Simulation summary

crystal, symmetry, method, softest optical mode frequency at q = 0 (negative if unstable) [cm⁻¹]
Nb₄Rh₄SbP₃, P4̄3m, MACE-MPA-0 (machine-learned potential), -36.47
TiPtAu, I4mm, DFT (PBEsol), 113.2